Task: estimate the r²SCAN+rVV10 result for Hf₂Ir₂BiSb (space group No. 115).
Answer: energy of mixing from HfIrSb and HfIrBi in the F-43m structure 3.006 meV/atom

Task: estimate the r2SCAN result for Hf4Ir4Bi3Sb (space group P-43m).
Answer: energy of mixing from HfIrSb and HfIrBi in the F-43m structure 2.294 meV/atom